- Nb3V5Ir4B8 (Pm): r2SCAN average net Bader charge per Nb atom 1.38 e, average net Bader charge per V atom 1.22 e, average net Bader charge per Ir atom -1.09 e, average net Bader charge per B atom -0.74 e
- LiBeN2H5F4 (Pna21): r2SCAN electron effective mass along [001] 0.69 mₑ, me*[100] 0.98 mₑ, electron effective mass me* along the b direction 3.0 mₑ